With r2SCAN+rVV10, we obtain for HgMo2Te4 in R-3m, no. 166 an average volume per atom of 26.4 Å³ per atom. With r2SCAN+rVV10, we obtain for SrY2Te4 in I-42d, no. 122 an average volume per atom of 30.7 Å³ per atom. With HSE06+D3, we obtain for GeSi2C3 in Cmc21 an average volume per atom of 10.6 Å³ per atom. With r2SCAN, we obtain for BaScThZrN4 in P2/m, no. 10 an average volume per atom of 15.4 Å³ per atom. With r2SCAN, we obtain for InAl3N4 in Cm, no. 8 an average volume per atom of 11.6 Å³ per atom. With r2SCAN+rVV10, we obtain for SnOF2 in Pnma, no. 62 an average volume per atom of 13.3 Å³ per atom. With r2SCAN+rVV10, we obtain for Ti9S28 in P321, no. 150 an average volume per atom of 21.0 Å³ per atom. With r2SCAN, we obtain for Cs4GeSiAs4 in I222, no. 23 an average volume per atom of 36.8 Å³ per atom.